First-principles data

Re1 S4 Ta1 (P1̄), Cl atom occupying a S lattice site (Cl_S) (site 3 of 4), site fraction 1/24; HSE06+D3(BJ); near-Fermi-level density of states (DOS, window half-width ≈ 0.4 eV) 0.119 states/eV per atom
Ga5N2PAs2 (R3m), S substituting for As (site 2 of 2), 1 in 8; r2SCAN; a 3.658 angstrom; cell length c 45.02 angstrom; mean dopant-site bond length (CN = 4) 2.397 angstrom; change in cell volume per atom -0.306 %
Ca2Cu4GeAs3 (C222), Pb substituting for As (4-fold site), 1 in 9; HSE06; near-Fermi-level density of states (DOS, window half-width ≈ 0.4 eV) 0.201 states/eV per atom
Cd1 Ce1 Pd1 (P6̄2m); PBEsol; near-Fermi-level density of states (DOS, window half-width ≈ 0.2 eV) 2.719 states/eV per atom; spin polarization near EF 57.02 %; largest atomic spin magnetic moment 0.505 μB
Co3 Pd2 (P3m1); PBEsol; a 2.616 angstrom; cell length c 20.77 angstrom
Cu2 Se2 Si1 Te2 Zn1 (C2), In atom occupying a Zn lattice site (In_Zn), 16.7% In substitution; r²SCAN+rVV10; theoretical max. energy gap near EF 0.461 eV; theoretical E_gap (HOMO-LUMO) 0.000 eV
Cd4 Hg3 Se3 Te4 (Cm), neutral vacancy on the Cd sublattice (V_Cd) (site 3 of 4), cell size N_atoms = 42; r2SCAN; average nearest-neighbor outward relaxation at the defect site -0.072 angstrom; maximum change in position of a host atom 0.231 angstrom
C3 Nb2 V2 (R3m), Mn atom occupying a Nb lattice site (Mn_Nb) (6-fold site), site fraction 1/8; mBEEF (remark: doubtful: it includes the strain energy of another functional's geometry); ΔE_sub 2.48 eV
H2 S2 Se1 Th2, Ce atom occupying a Th lattice site (Ce_Th) in a sheet, 25% Ce substitution; r²SCAN+D4 (remark: doubtful); EA 6.20 eV
Cd2 Mg2 S3 Te1 (112̄0) surface (R3m), 4.2 Å thick; r²SCAN+rVV10; EA 3.36 eV
H1 O2 Rb1 S1 (C2/m), Ra atom occupying a Rb lattice site (Ra_Rb) (5-fold site), site fraction 1/8; TASK; theoretical E_gap (HOMO-LUMO) 1.242 eV
Mg1 Mn2 O8 (P3̄m1), free-standing 2D crystal, thickness 1 layer; rVV10; ionization energy 8.47 eV
BaBiO3 (P-1), Pb substituting for Bi (site 2 of 2), 1 in 6; r2SCAN; ΔE_sub 0.50 eV
TlGaO2 (Ima2); HISS; theoretical VBM–CBM gap 3.70 eV
Ba2 O6 Sr1 Zn3 (C2); PBEsol; total (electronic + ionic) dielectric constant 14.5
Ge2 Mg1 O7 Zr1 (C2), neutral native O interstitial (Oᵢ), 33-atom supercell, referenced to the pure elements; r²SCAN+rVV10; defect formation energy 2.18 eV
Ni8 V1 (101) surface (I4/mmm), 9.4 Å thick; PBEsol; surface energy σ 2.93 J/m^2
Al3 As2 Ga2 N3 (C2); SCAN (remark: doubtful: it includes the strain energy of another functional's geometry); heat of formation -0.64 eV per atom
Al3 Zn2 (0001) surface (P3̄m1), 11.5 Å thick; r2SCAN; surface energy σ 0.72 J/m^2
W2Ir9Pt (P4/mmm), neutral Pt vacancy, 48-atom cell; PBEsol; near-Fermi-level density of states (DOS, window half-width ≈ 0.4 eV) 0.676 states/eV per atom
Ag1 F4 Pd1 (P2₁/c); SevenNet-l3i5 (machine-learned potential); heat of formation -1.26 eV per atom
Al4 Ni1 Si2 Y2 (I4/mmm), neutral vacancy on the Y sublattice (V_Y), cell size N_atoms = 36; TM; near-Fermi-level density of states (DOS, window half-width ≈ 0.4 eV) 0.332 states/eV per atom
double perovskite Ca₂AlNbO₆, neutral native O interstitial (Oᵢ), 40-atom supercell, referenced to the pure elements; PBEsol; defect formation energy 1.53 eV
C1 N4 Zr5 (Immm); GAM; near-Fermi-level density of states (DOS, window half-width ≈ 0.2 eV) 0.330 states/eV per atom
Au2 Mg3 Zn2 (Cmmm), neutral interstitial H (Hᵢ), cell size N_atoms = 28; HSE06 (remark: doubtful); near-Fermi-level density of states (DOS, window half-width ≈ 0.4 eV) 0.219 states/eV per atom
Fe25 Ir2 (I4/mmm), middle pair; HISS; near-Fermi-level density of states (DOS, window half-width ≈ 0.4 eV) 0.492 states/eV per atom
Hf1 O6 Ta1 V1 (100) surface (P4₂nm), 9.5 Å thick; HSE06; magnetization M 0.22 μB/atom
Cu3 F4 H2 O2 (P2₁/c), S atom occupying an O lattice site (S_O), site fraction 1/8; PBEsol (remark: not the ground state; doubtful: the moment doesn't fit the electron count, so bands are partly filled on this k-mesh); net spin magnetic moment per cell 11.65 μB; largest atomic spin magnetic moment 0.697 μB
Cu3AgGe4P4S4 (R3m); PBEsol; Debye temperature ΘD from the average sound velocity 338.7 K
B4 Co3 Ni1 (Cm); RPA@r²SCAN; mixing energy relative to NiB and CoB in the Cmcm structure -0.624 meV atom⁻¹
K2NiF4-type Ca₂SiO₄, H atom occupying an O lattice site (H_O) (next to 2 Si), site fraction 1/20; r²SCAN+rVV10; net spin magnetic moment per cell 1 μB; largest atomic spin magnetic moment 0.106 μB
Fe5 Ni1 Pd1 Pt3 (P4mm); PBEsol+DMFT; largest lasting magnetic moment of any d shell in the paramagnetic regime 2.622 μB; max. instantaneous d moment 2.831 μB